| Formula | Symmetry | System | Method | Result |
|---|---|---|---|---|
| monoclinic MnAlTe4 | P2/m, no. 10 | nanosheet, 1L | r2SCAN+rVV10 | spin polarisation in the vicinity of the Fermi level 16.38 %; maximum local spin moment 3.408 Bohr magnetons |
| Al4Ga3B3P8As2 | Cm | - | MACE-MPA-0 (machine-learned potential) | cell volume per atom 18.4 Å3/atom |
| hexagonal Cr2RhN | P-6m2, no. 187 | - | LDA | mean density of states in a window of roughly ±0.4 eV centred on E_F 0.898 states/eV per atom |
| rhombohedral HfZrSnS6 | R3, no. 146 | nanosheet, 1L | r2SCAN+D3(BJ) | cleavage energy E_cl 0.30 J m⁻² |
| wolframite-type GaTaO4 | - | - | HSE06 | calculated minimum direct energy gap 5.413 eV |
| Hf3ZrN3 | R3m | - | r²SCAN | cell volume per atom 13.4 Å3/atom |
| orthorhombic HfZrCoNi | Amm2, no. 38 | (110) slab, 5.0 Å slab | r²SCAN | electron work function 3.95 eV |
| Cd4Hg3Te7 | R3m | - | HISS | calculated largest gap near E_F 0.890 eV; calculated energy of the lowest unoccupied state relative to the highest occupied state 0.890 eV |